{"compound": "w-aluminum nitride", "system": "complex of a Mg dopant on an Al site and a Ti dopant on an Al site, charge +1, spin 1/2, about Cs symmetry, nucleus: N with 4 Al at 1.89 to 1.90 Å, 2.9 Å from the atom with the most spin, mean of 2 alike", "method": "r²SCAN on HSE06 geometries", "¹⁴N quadrupole coupling constant e²qQ/h [MHz]": 0.40, "Voronoi atomic spin population ρ [electrons]": 0.062}
{"compound": "h-BN", "space_group": "P63/mmc", "system": "Be on B's site next to C on N's site, at the measured lattice, charge +1, spin 1/2, about Cs symmetry, nucleus: N with 3 B at 1.44 to 1.45 Å, 2.49 Å from the atom with the most spin, mean of 2 alike", "method": "r²SCAN on HSE06 geometries", "¹⁴N quadrupole coupling constant e²qQ/h [MHz]": 0.30, "Voronoi atomic spin population ρ [electrons]": 0.043}
{"compound": "β-silicon nitride", "system": "Se dopant on a N site, charge +2, spin 1/2, on the N site with 3 Si at a mean 1.73 Å, about C3h symmetry, nucleus: N with 3 Si at 1.78 Å, 2.75 Å from the atom with the most spin, mean of 2 alike", "method": "r²SCAN on HSE06 geometries", "¹⁴N quadrupole coupling constant e²qQ/h [MHz]": -0.98, "Voronoi atomic spin population ρ [electrons]": 0.189}
{"compound": "hexagonal gallium nitride", "system": "complex of a Mn dopant on a Ga site and a Sc dopant on a Ga site, charge +1, spin 3/2, about Cs symmetry, nucleus: N with 1 Mn at 1.96 Å and 3 Ga at 1.97 to 1.98 Å, 1.96 Å from the atom with the most spin", "method": "r²SCAN on HSE06 geometries", "¹⁴N quadrupole coupling constant e²qQ/h [MHz]": -1.37, "Voronoi atomic spin population ρ [electrons]": 0.096}